Computed values

When tetragonal Cd2Hg2ZnSe5 (I-4m2) is calculated with HSE, the computed energy band gap is 0.79 eV.
We ran LDA on tetragonal LiAg2TaSe4 (I-4) (uniaxial strain ∥ [100]: -1.5%) and found that its computed energy band gap is 1.01 eV.
We ran HSE on Mg2Zn2CdSe4Te (Cm) (Cm order with 50% unlike pairs) and found that its computed energy band gap is 1.59 eV.
We ran HSE on tetragonal Ba2AgSbO6 (I4/m) (uniaxial strain ∥ [001]: -2.4%) (remark: doubtful: the k-points may have missed a band edge, or a crossing of bands) and found that its computed energy band gap is 1.91 eV.
We ran PBEsol+DMFT on tetragonal TaRu and found that its computed energy band gap is 0.00 eV.
We ran HSE on orthorhombic Cs2Rh2NiS4 (Cmme) and found that its computed energy band gap is 0.65 eV.
When Ag12Al5Ga (P-62m) is calculated with HISS, the computed energy band gap is 0.00 eV.
We ran B1WC on monoclinic Ag2SiSe3 (Cc) (lattice fixed to that of Ag2SiS3) and found that its computed energy band gap is 2.15 eV.
We ran MS-PBEl on orthorhombic Ga6N3P2As (Pmm2) and found that its computed energy band gap is 0.00 eV.
When monoclinic CrTe2 (C2/m) (ferromagnetic alignment) is calculated with r²SCAN, the computed energy band gap is 0.00 eV.
When monoclinic SrPb5Se6 (C2/m) (lattice fixed to that of SrCa5Se6) is calculated with HSE, the computed energy band gap is 1.15 eV.
We ran GW (G₀W₀@r²SCAN) on BTe3O3F15 (P63/m) (-1.5% biaxial strain in the (0001) plane) and found that its computed energy band gap is 9.07 eV.